DFT results

| compound | space group | method | result |
|---|---|---|---|
| rhombohedral AgHg$_3$SbO$_6$ | R-3c, rhombohedral | DFT-r2SCAN | ΔH$_f$ -0.74 eV atom⁻¹ |
| tetragonal LiNi$_2$Al$_4$ | I4$_1$/amd, tetragonal | DFT-r2SCAN | plasma energy ħω_p (r2SCAN) 6.84 eV; 300 K resistivity of 8-nm-wide square nanowires calculated with the r²SCAN functional 17.0 micro-ohm cm; phonon contribution to the electrical resistivity at 77 K (Ziman formula) 0.69 micro-ohm cm; r2SCAN phonon-limited TCR at 300 K 0.40 % per K; r2SCAN Drude scattering time τ at 300 K 15.3 fs; resistivity ratio of the least conductive to the most conductive direction at the r2SCAN level 1.07 |
| orthorhombic barium magnesium fluoride | Cmc2$_1$, orthorhombic | DFT-r2SCAN | electronic dielectric constant 2.23; min ω$_{opt}$(Γ) 55 cm^-1; maximum zone-center phonon frequency with LO-TO splitting 569 cm^-1 |
| orthorhombic BaCu$_4$As$_2$ | Cmmm, orthorhombic | r2SCAN+rVV10 | mass density 7.08 g/cm^3; energy above the convex hull of competing phases 22 meV/atom; cohesive energy per atom 3.98 eV atom⁻¹; density of states at the Fermi level 0.39 per eV per atom |
| SrRhTl3 | Pm-3m | DFT-r2SCAN | net magnetic moment μ 0.00 μ_B/atom |
| cubic NaPdSb | F-43m, cubic | r2SCAN, from the optical spectrum | conduction-electron plasma energy 6.30 eV |
| trigonal CaZn$_2$P$_2$ | P-3m1, trigonal | DFT-r2SCAN | mass density 4.07 g/cm^3; energy above the convex hull of competing phases -105 meV/atom; cohesive energy per atom 3.21 eV atom⁻¹ |
| AcAlSi2 | P-3m1 | DFT-r2SCAN | net magnetic moment μ 0.00 μ_B/atom |
| rhombohedral LiMnAs | R-3m, rhombohedral | DFT-r2SCAN | hole effective mass in the heaviest direction 26.88 m₀; vertical energy spacing from the valence band edge to the next band below 0.00 eV; smallest splitting between the lowest and next conduction bands near the conduction band minimum 0.68 eV; minimum VB1–VB2 splitting over states near the VBM 0.00 eV |
| orthorhombic Re2Se3S | Imm2 | r2SCAN+rVV10 | net magnetic moment μ 0.00 μ_B/atom |
| trigonal La$_2$GeF$_2$ | P-3m1, trigonal | DFT-r2SCAN | net magnetic moment μ 0.00 μ_B/atom |
| cubic RbNa$_3$HF$_3$ | Pm-3m, cubic | r2SCAN+rVV10 | volume 16.2 Å^3/atom |